{"compound": "NiPSe4", "space_group": "C2/m", "method": "r2SCAN+rVV10", "stiffness coefficient c11 [GPa]": 41.5, "stiffness coefficient c12 [GPa]": 16.1, "stiffness coefficient c13 [GPa]": 37.3, "stiffness coefficient c22 [GPa]": 143, "stiffness coefficient c23 [GPa]": 41.7, "stiffness coefficient c33 [GPa]": 111}
{"compound": "RbHS₃", "space_group": "P2₁", "method": "r2SCAN+rVV10", "stiffness coefficient c11 [GPa]": 22.7, "stiffness coefficient c12 [GPa]": 13.8, "stiffness coefficient c13 [GPa]": 10.2, "stiffness coefficient c22 [GPa]": 30.7, "stiffness coefficient c23 [GPa]": 7.4, "stiffness coefficient c33 [GPa]": 29.6}
{"compound": "AgSn(SO₄)₂", "space_group": "R3̄", "method": "r2SCAN meta-GGA", "stiffness coefficient c15 [GPa]": -0.7}
{"compound": "Fe3NiB2", "space_group": "Fmm2", "method": "r2SCAN meta-GGA", "stiffness coefficient c11 [GPa]": 394, "stiffness coefficient c12 [GPa]": 175, "stiffness coefficient c13 [GPa]": 153, "stiffness coefficient c22 [GPa]": 462, "stiffness coefficient c23 [GPa]": 129, "stiffness coefficient c33 [GPa]": 466}
{"compound": "TiMn3Ir2Al2", "space_group": "P-4m2", "method": "r2SCAN meta-GGA", "stiffness coefficient c11 [GPa]": 309, "stiffness coefficient c12 [GPa]": 34.9, "stiffness coefficient c13 [GPa]": 118, "stiffness coefficient c33 [GPa]": 231, "stiffness coefficient c44 [GPa]": 114, "stiffness coefficient c66 [GPa]": 5.1}
{"compound": "ScSe", "space_group": "Cmcm", "method": "r2SCAN+rVV10", "remark": "elastically unstable", "stiffness coefficient c44 [GPa]": 18.4, "stiffness coefficient c55 [GPa]": 92.0, "stiffness coefficient c66 [GPa]": -13.3}
{"compound": "hexagonal diamond Si", "space_group": "P6₃/mmc", "method": "r2SCAN meta-GGA", "stiffness coefficient c11 [GPa]": 198, "stiffness coefficient c12 [GPa]": 52.9, "stiffness coefficient c13 [GPa]": 35.7, "stiffness coefficient c33 [GPa]": 226, "stiffness coefficient c44 [GPa]": 53.6}
{"compound": "Na₄AuTl", "space_group": "Fmmm", "method": "r2SCAN meta-GGA", "stiffness coefficient c44 [GPa]": 2.5, "stiffness coefficient c55 [GPa]": 2.8, "stiffness coefficient c66 [GPa]": 11.2}
{"compound": "Co2Ta11Se8", "space_group": "Pnnm", "method": "r2SCAN meta-GGA", "stiffness coefficient c11 [GPa]": 135, "stiffness coefficient c12 [GPa]": 64.5, "stiffness coefficient c13 [GPa]": 54.8, "stiffness coefficient c22 [GPa]": 120, "stiffness coefficient c23 [GPa]": 50.3, "stiffness coefficient c33 [GPa]": 183}
{"compound": "Y₂NiPtO₆", "space_group": "P2₁/c", "method": "r2SCAN+U", "stiffness coefficient c46 [GPa]": -4.2}
{"compound": "Ba₂Au₂SbAs", "space_group": "P6̄m2", "method": "r2SCAN+rVV10", "stiffness coefficient c11 [GPa]": 123, "stiffness coefficient c12 [GPa]": 52.3, "stiffness coefficient c13 [GPa]": 28.1, "stiffness coefficient c33 [GPa]": 73.4, "stiffness coefficient c44 [GPa]": 28.8}
{"compound": "Ce₃Ni₆Si₂", "space_group": "Im3̄m", "method": "r2SCAN meta-GGA", "stiffness coefficient c11 [GPa]": 159, "stiffness coefficient c12 [GPa]": 80.7, "stiffness coefficient c44 [GPa]": 61.0}
{"compound": "La6PtP2Se3", "space_group": "C2/m", "method": "r2SCAN+rVV10", "stiffness coefficient c11 [GPa]": 120, "stiffness coefficient c12 [GPa]": 39.3, "stiffness coefficient c13 [GPa]": 44.5, "stiffness coefficient c22 [GPa]": 122, "stiffness coefficient c23 [GPa]": 65.7, "stiffness coefficient c33 [GPa]": 114}
{"compound": "MgIr₃", "space_group": "Imm2", "method": "r2SCAN meta-GGA", "stiffness coefficient c11 [GPa]": 511, "stiffness coefficient c12 [GPa]": 130, "stiffness coefficient c13 [GPa]": 169, "stiffness coefficient c22 [GPa]": 512, "stiffness coefficient c23 [GPa]": 176, "stiffness coefficient c33 [GPa]": 462}
{"compound": "CaCuZn₂", "space_group": "Cmcm", "method": "r2SCAN meta-GGA", "stiffness coefficient c11 [GPa]": 94.7, "stiffness coefficient c12 [GPa]": 33.0, "stiffness coefficient c13 [GPa]": 54.2, "stiffness coefficient c22 [GPa]": 55.6, "stiffness coefficient c23 [GPa]": 22.1, "stiffness coefficient c33 [GPa]": 95.9}
{"compound": "C16H18S2", "space_group": "P-1", "method": "r2SCAN+rVV10", "stiffness coefficient c11 [GPa]": 16.0, "stiffness coefficient c12 [GPa]": 8.3, "stiffness coefficient c13 [GPa]": 6.8, "stiffness coefficient c22 [GPa]": 18.5, "stiffness coefficient c23 [GPa]": 8.0, "stiffness coefficient c33 [GPa]": 37.9}
{"compound": "Lu₆WO₁₂", "space_group": "R3̄", "method": "r2SCAN meta-GGA", "stiffness coefficient c11 [GPa]": 259, "stiffness coefficient c12 [GPa]": 133, "stiffness coefficient c13 [GPa]": 103, "stiffness coefficient c33 [GPa]": 296, "stiffness coefficient c44 [GPa]": 84.7, "stiffness coefficient c14 [GPa]": -11.4}
{"compound": "WMn2B4", "space_group": "Immm", "method": "r2SCAN meta-GGA", "stiffness coefficient c44 [GPa]": 200, "stiffness coefficient c55 [GPa]": 214, "stiffness coefficient c66 [GPa]": 228}
{"compound": "brannerite-type CuV₂O₆", "space_group": "C2/m", "method": "r2SCAN meta-GGA", "remark": "elastically unstable", "stiffness coefficient c11 [GPa]": 145, "stiffness coefficient c12 [GPa]": 77.0, "stiffness coefficient c13 [GPa]": 33.5, "stiffness coefficient c22 [GPa]": 238, "stiffness coefficient c23 [GPa]": 74.6, "stiffness coefficient c33 [GPa]": 93.3}
{"compound": "MgSnAsP", "space_group": "Cc", "method": "r2SCAN+rVV10", "stiffness coefficient c46 [GPa]": -0.4}
{"compound": "TaTe₄", "space_group": "P4/mcc", "method": "r2SCAN+rVV10", "stiffness coefficient c11 [GPa]": 91.1, "stiffness coefficient c12 [GPa]": 24.9, "stiffness coefficient c13 [GPa]": 12.1, "stiffness coefficient c33 [GPa]": 103, "stiffness coefficient c44 [GPa]": 14.5, "stiffness coefficient c66 [GPa]": 27.1}
{"compound": "LaNiTeO₆", "space_group": "C2", "method": "r2SCAN+U", "stiffness coefficient c11 [GPa]": 238, "stiffness coefficient c12 [GPa]": 109, "stiffness coefficient c13 [GPa]": 95.9, "stiffness coefficient c22 [GPa]": 255, "stiffness coefficient c23 [GPa]": 93.9, "stiffness coefficient c33 [GPa]": 191}
{"compound": "La₂AgAuZn₄", "space_group": "Amm2", "method": "r2SCAN meta-GGA", "stiffness coefficient c11 [GPa]": 95.0, "stiffness coefficient c12 [GPa]": 59.5, "stiffness coefficient c13 [GPa]": 59.8, "stiffness coefficient c22 [GPa]": 128, "stiffness coefficient c23 [GPa]": 47.2, "stiffness coefficient c33 [GPa]": 123}
{"compound": "MgZnAl3", "space_group": "P21/m", "method": "r2SCAN meta-GGA", "stiffness coefficient c44 [GPa]": 25.8, "stiffness coefficient c55 [GPa]": 18.6, "stiffness coefficient c66 [GPa]": 9.8, "stiffness coefficient c15 [GPa]": -12.3, "stiffness coefficient c25 [GPa]": -2.7, "stiffness coefficient c35 [GPa]": 0.8}